DFT results

Pb2Sn2Si4C5Ge3 (space group #6) | r2SCAN+SOC (remark: doubtful: it includes the strain energy of another functional's geometry) | energy of mixing from Sn4Si4C5Ge3 and Pb4Si4C5Ge3 in the Pm structure -14.05 meV/atom
Pb2RbI5 (space group #140) | DFT (PBEsol) | lattice constant a 8.864 Å | lattice constant c 15.47 Å
FeB-type TiSi (space group Pnma) | RPBE (remark: doubtful: it includes the strain energy of another functional's geometry) | formation energy -0.72 eV per atom [lab value: formation enthalpy -39.2 kcal/mol (298 K)]
Al2GaPAs2 (space group #156), neutral Al on the As site (Al(As)) (next to 3 Al and 1 Ga), biaxial ε∥ = +1.5%, (0001) plane in the ordered lattice's basis, cell size 24 atoms, μi at pure-element values | WC (remark: doubtful: it includes the strain energy of another functional's geometry) | formation energy 2.98 eV